First-principles data

| formula | space group | method | result |
|---|---|---|---|
| NaN$_2$HO$_6$ | #15 | DFT (r2SCAN) | average QTAIM atomic volume of Na 9.3 Å^3; average QTAIM atomic volume of N 5.8 Å^3; average QTAIM atomic volume of H 1.2 Å^3; average QTAIM atomic volume of O 15.2 Å^3 |
| Au | #139 | DFT (r2SCAN) | enthalpy of formation 0.01 eV/atom |
| magnesium chromium tin selenide (MgCr$_2$SnSe$_6$) | #146 | DFT (r2SCAN) | E$_{VBM}$ − E$_{VBM}$(opposite spin) 0.11 eV; opposite-spin conduction band edge above the CBM 0.44 eV |
| intermetallic Pd$_{12}$GaBi$_3$ | #123 | DFT (r2SCAN) | number of 6s electrons per bismuth atom in filled states 1.7; bismuth 6s band centre (filled states only, Fermi level at zero) -11.53 eV; number of 6p electrons per bismuth atom in filled states 2.9; bismuth 6p band centre (filled states only, Fermi level at zero) -4.81 eV |
| alpha-Mg$_2$GeO$_4$ | - | r2SCAN shifted to the HSE06 gap | threshold energy for direct absorption of 1 per micrometer 5.57 eV; theoretical absorption threshold measured from the band-gap energy 0.10 eV; threshold energy for direct absorption of 10 per micrometer 6.18 eV; direct-transition absorption coefficient α(589 nm) 0.00 per μm; ideal PCE at 0.5 μm absorber thickness (direct transitions only) 0.0 % |
| intermetallic Mg$_7$Zr | #187 | DFT (r2SCAN) | average QTAIM atomic volume of Mg 14.3 Å^3; average QTAIM atomic volume of Zr 74.4 Å^3 |
| Ti3Ni2Rh | P2/m | DFT (r2SCAN) | real part of the dielectric function at 633 nm 1.5; imaginary part of the dielectric constant at a wavelength of 633 nm 18 |
| Hf$_2$La$_2$O$_5$Se$_2$ | #139 | hybrid DFT (HSE06) | theoretical lowest direct bandgap 2.77 eV; theoretical E$_g$^SOC 2.60 eV; theoretical minimum direct band gap with spin-orbit coupling 2.60 eV |